Simulation summary

crystal  symmetry  functional  mean Bader charge (Ba) [e]  mean Bader charge (Ca) [e]  mean Bader charge (B) [e]  mean Bader charge (O) [e]
B6 Ba2 Ca1 O12  R3̄c, No. 167  DFT (r2SCAN)  1.68  1.65  2.41  -1.62